Computed values

rhombohedral Ge3Si3N8 (space group No. 166), neutral Si antisite on the Ge site (SiGe), relative to the pure elements, supercell of 28 atoms by GGA-PBE → ΔE_f -2.53 eV
In2GaAs3 (space group I-4m2), neutral As-on-Ga antisite, 30-atom cell, from the pure elements by GGA-PBEsol → ΔE_f 1.72 eV
trigonal VTaNbC3 (space group No. 156), neutral vacant Nb site (Va_{Nb}), relative to the pure elements, supercell of 24 atoms by GGA-PBEsol → ΔE_f 4.89 eV
D03 Mn3Si, neutral vacant Mn site (VMn) (next to 4 Mn and 4 Si), Si-rich limit, 32-atom supercell by GGA-PBEsol (remark: doubtful) → ΔE_f 0.89 eV